Computed values

alpha-tungsten trioxide (P4/nmm, #129) (applied [001]–[110] shear of +1.5%) was studied in optB88-vdW (remark: without LO-TO splitting), where its top optical phonon equals 981 cm⁻¹.
FrTl₂NbS₄ (I-42m, #121) ([110] axis strained by +1.6%, remaining dimensions unchanged) was studied in r2SCAN+D3(BJ)-ATM, where its calculated band gap equals 2.87 eV.